First-principles data

1. CsNaF3 in C2/m: r2SCAN shifted to the HSE06 gap calculated onset–gap separation (E_onset − E_gap) 0.05 eV, lowest photon energy with direct absorption coefficient α_dir ≥ 10 μm⁻¹ 2.66 eV, direct absorption coefficient at 589 nm 0.00 per μm, ideal solar conversion efficiency of a 0.5 micron thick PV cell without phonon-assisted absorption 9.3 %
2. BaAuNpO6 in C2, no. 5: r2SCAN shifted to the HSE06 gap calculated onset–gap separation (E_onset − E_gap) 0.13 eV, lowest photon energy with direct absorption coefficient α_dir ≥ 10 μm⁻¹ 3.20 eV, direct absorption coefficient at 589 nm 0.00 per μm, ideal solar conversion efficiency of a 0.5 micron thick PV cell without phonon-assisted absorption 8.9 %
3. Fr2AgBi in Cmcm, no. 63: r2SCAN shifted to the HSE06 gap with spin–orbit coupling calculated onset–gap separation (E_onset − E_gap) 0.46 eV, lowest photon energy with direct absorption coefficient α_dir ≥ 10 μm⁻¹ 1.68 eV, direct absorption coefficient at 589 nm 27 per μm, ideal solar conversion efficiency of a 0.5 micron thick PV cell without phonon-assisted absorption 18.0 %
4. silver chromium disulfide in R-3m, no. 166: r2SCAN shifted to the HSE06 gap calculated onset–gap separation (E_onset − E_gap) 0.56 eV, lowest photon energy with direct absorption coefficient α_dir ≥ 10 μm⁻¹ 2.76 eV, direct absorption coefficient at 589 nm 0.00 per μm, ideal solar conversion efficiency of a 0.5 micron thick PV cell without phonon-assisted absorption 8.9 %
5. Tl4Bi2S5 in Pnma, no. 62: r2SCAN shifted to the HSE06 gap with spin–orbit coupling calculated onset–gap separation (E_onset − E_gap) 0.10 eV, lowest photon energy with direct absorption coefficient α_dir ≥ 10 μm⁻¹ 1.69 eV, direct absorption coefficient at 589 nm 32 per μm, ideal solar conversion efficiency of a 0.5 micron thick PV cell without phonon-assisted absorption 29.4 %
6. CsCr3S5 in C2/m: r2SCAN shifted to the HSE06 gap calculated onset–gap separation (E_onset − E_gap) 0.18 eV, lowest photon energy with direct absorption coefficient α_dir ≥ 10 μm⁻¹ 2.40 eV, direct absorption coefficient at 589 nm 0.00 per μm, ideal solar conversion efficiency of a 0.5 micron thick PV cell without phonon-assisted absorption 17.1 %
7. KBa2PaS5 in Immm: r2SCAN+rVV10 shifted to the HSE06 gap calculated onset–gap separation (E_onset − E_gap) 0.25 eV, lowest photon energy with direct absorption coefficient α_dir ≥ 10 μm⁻¹ 3.12 eV, direct absorption coefficient at 589 nm 0.00 per μm, ideal solar conversion efficiency of a 0.5 micron thick PV cell without phonon-assisted absorption 7.7 %
8. CsK3Au2H6 in P-3m1, no. 164: r2SCAN shifted to the HSE06 gap calculated onset–gap separation (E_onset − E_gap) 0.47 eV, lowest photon energy with direct absorption coefficient α_dir ≥ 10 μm⁻¹ 3.60 eV, direct absorption coefficient at 589 nm 0.00 per μm, ideal solar conversion efficiency of a 0.5 micron thick PV cell without phonon-assisted absorption 7.2 %
9. bismuth tellurobromide in P3m1, no. 156: r2SCAN shifted to the HSE06 gap with spin–orbit coupling calculated onset–gap separation (E_onset − E_gap) 0.06 eV, lowest photon energy with direct absorption coefficient α_dir ≥ 10 μm⁻¹ 1.50 eV, direct absorption coefficient at 589 nm 20 per μm, ideal solar conversion efficiency of a 0.5 micron thick PV cell without phonon-assisted absorption 23.0 %
10. Tl2PbNb2O7 in C2/m, no. 12: r2SCAN+rVV10 shifted to the HSE06 gap calculated onset–gap separation (E_onset − E_gap) 1.23 eV, lowest photon energy with direct absorption coefficient α_dir ≥ 10 μm⁻¹ 4.01 eV, direct absorption coefficient at 589 nm 0.00 per μm, ideal solar conversion efficiency of a 0.5 micron thick PV cell without phonon-assisted absorption 0.4 %
11. ZnSeF in C2, no. 5: r2SCAN shifted to the HSE06 gap calculated onset–gap separation (E_onset − E_gap) 0.25 eV, lowest photon energy with direct absorption coefficient α_dir ≥ 10 μm⁻¹ 2.97 eV, direct absorption coefficient at 589 nm 0.00 per μm, ideal solar conversion efficiency of a 0.5 micron thick PV cell without phonon-assisted absorption 6.8 %
12. ZnPtIrO6 in P-31c, no. 163: r2SCAN shifted to the HSE06 gap calculated onset–gap separation (E_onset − E_gap) 0.01 eV, lowest photon energy with direct absorption coefficient α_dir ≥ 10 μm⁻¹ 1.31 eV, direct absorption coefficient at 589 nm 53 per μm, ideal solar conversion efficiency of a 0.5 micron thick PV cell without phonon-assisted absorption 32.8 %
13. C12H8CuIN4 in P-1, no. 2: r2SCAN+rVV10 shifted to the HSE06 gap calculated onset–gap separation (E_onset − E_gap) 0.10 eV, lowest photon energy with direct absorption coefficient α_dir ≥ 10 μm⁻¹ 3.15 eV, direct absorption coefficient at 589 nm 0.00 per μm, ideal solar conversion efficiency of a 0.5 micron thick PV cell without phonon-assisted absorption 12.5 %
14. chalcopyrite cadmium tin phosphide in I-42d, no. 122: r2SCAN+rVV10 shifted to the HSE06 gap calculated onset–gap separation (E_onset − E_gap) 0.12 eV, lowest photon energy with direct absorption coefficient α_dir ≥ 10 μm⁻¹ 2.33 eV, direct absorption coefficient at 589 nm 6.5 per μm, ideal solar conversion efficiency of a 0.5 micron thick PV cell without phonon-assisted absorption 29.4 %
15. BaCd2O3 in Pmmn, no. 59: r2SCAN shifted to the HSE06 gap calculated onset–gap separation (E_onset − E_gap) 0.81 eV, lowest photon energy with direct absorption coefficient α_dir ≥ 10 μm⁻¹ 3.66 eV, direct absorption coefficient at 589 nm 0.00 per μm, ideal solar conversion efficiency of a 0.5 micron thick PV cell without phonon-assisted absorption 7.3 %
16. Rb2Y2PaTe6 in C2/m: r2SCAN+rVV10 shifted to the HSE06 gap calculated onset–gap separation (E_onset − E_gap) 0.24 eV, lowest photon energy with direct absorption coefficient α_dir ≥ 10 μm⁻¹ 3.77 eV, direct absorption coefficient at 589 nm 0.00 per μm, ideal solar conversion efficiency of a 0.5 micron thick PV cell without phonon-assisted absorption 9.6 %